Calculated properties

Zr4N4Cl3Br, sheet / HSE06@PBE (remark: doubtful) / ionization energy: 7.20 eV
ordered PbSe₀.₇₅S₀.₂₅, sheet / DFT (LDA) / ionization energy: 4.69 eV
orthorhombic-I HfO2 (Pbca), (001) surface, 10.1 Å film / DFT (PBEsol) / ionization energy: 7.23 eV
Al2CS (R3m), (11-20) surface, 3.4 Å film / DFT (PBEsol) / ionization energy: 4.86 eV
NaGaO2, sheet / HSEsol (remark: doubtful) / ionization energy: 2.78 eV
trigonal MgZn₂Se₃(112̄0) slab (P3m1, #156), 6.1-Å-thick slab / DFT (PBEsol) / ionization energy: 5.76 eV
trigonal InAlAsSb(112̄0) slab (P3m1, #156), 6.5-Å-thick slab / DFT (PBEsol) / ionization energy: 5.10 eV
orthorhombic BaSiN₂(001) slab (Cmce, #64), 11.5-Å-thick slab / HSE06@PBE / ionization energy: 3.97 eV
trigonal ordered Cd₀.₇₅Zn₀.₂₅Se(112̄0) slab (P3m1, #156), 10.5-Å-thick slab / DFT (LDA) / ionization energy: 5.82 eV
Janus SnSSe (P3m1), sheet, 1 layer / DFT (LDA) (remark: doubtful) / ionization energy: 6.09 eV
orthorhombic In₃PAs₂(100) slab (Imm2, #44), 8.5-Å-thick slab / AM05 / ionization energy: 4.96 eV
Hf4Se3S5 (Cm), sheet, 2 layers / HSE06@PBE / ionization energy: 6.38 eV